Simulation summary

LiRhZnSn in F-43m, cubic by r2SCAN => Rh 4d electron count per atom (filled states) 8.7, Rh 4d-band center vs. EF (occupied states) -2.52 eV, Zn 3d electron count per atom (filled states) 10, Zn 3d-band center vs. EF (occupied states) -7.50 eV, Sn 5s electron count per atom (filled states) 1.4, Sn 5s-band center vs. EF (occupied states) -8.27 eV
Y3ScTe6 in R-3, rhombohedral by r2SCAN+rVV10 => Y 4d electron count per atom (filled states) 1.8, Sc 3d electron count per atom (filled states) 1.7, Te 5s electron count per atom (filled states) 1.7, occupied Te 5s band centre relative to the VBM -10.43 eV, Te 5p electron count per atom (filled states) 4.7, occupied Te 5p band centre relative to the VBM -1.99 eV
CaLa3Y3 in P-1, triclinic by r2SCAN => La 5d electron count per atom (filled states) 2.5, La 5d-band center vs. EF (occupied states) -0.95 eV, La 4f electron count per atom (filled states) 0.1, La 4f-band center vs. EF (occupied states) -0.57 eV, Y 4d electron count per atom (filled states) 1.9, Y 4d-band center vs. EF (occupied states) -0.82 eV
La(SeO3)F in P-1, triclinic by r2SCAN => O 2p electron count per atom (filled states) 4.8, occupied O 2p band centre relative to the VBM -2.26 eV, F 2p electron count per atom (filled states) 5.5, occupied F 2p band centre relative to the VBM -3.10 eV
Hf4IrSi in P4/mcc, tetragonal by r2SCAN => Hf 5d electron count per atom (filled states) 3.0, Hf 5d-band center vs. EF (occupied states) -1.90 eV, Ir 5d electron count per atom (filled states) 7.9, Ir 5d-band center vs. EF (occupied states) -3.44 eV, Si 3p electron count per atom (filled states) 3.0, Si 3p-band center vs. EF (occupied states) -3.19 eV
KAuSn3 in I4mm, tetragonal by r2SCAN => K 3p electron count per atom (filled states) 6.0, K 3p-band center vs. EF (occupied states) -14.95 eV, Au 5d electron count per atom (filled states) 9.6, Au 5d-band center vs. EF (occupied states) -4.96 eV, Sn 5s electron count per atom (filled states) 1.6, Sn 5s-band center vs. EF (occupied states) -7.07 eV
Ga2(SeO4)3 in R-3, rhombohedral by r2SCAN => Ga 4s electron count per atom (filled states) 0.5, occupied Ga 4s band centre relative to the VBM -7.31 eV, Ga 4p electron count per atom (filled states) 0.8, occupied Ga 4p band centre relative to the VBM -5.20 eV, Se 4p electron count per atom (filled states) 1.4, occupied Se 4p band centre relative to the VBM -5.36 eV
NbNi6Sb in Pmm2, orthorhombic by r2SCAN => Sb 5p electron count per atom (filled states) 3.6, Sb 5p-band center vs. EF (occupied states) -5.46 eV